a cluster of 6 platinum atoms on hydroxylated monoclinic HfO2(-111) with 2.3 terminal OH per nm² and 2.3 bridging OH per nm² (lowest flat-lying form) was studied in r2SCAN+rVV10 (remark: the flat form isn't level), where its shortest Pt-Pt distance within the cluster equals 2.46 Å, its shortest distance to a surface H atom equals 2.00 Å, its net Bader charge on the cluster equals -0.18 e, its net Hirshfeld spin moment on the cluster equals 2.0 μB and its adhesion energy against the free cluster frozen in this shape (positive if bound) equals 7.07 eV.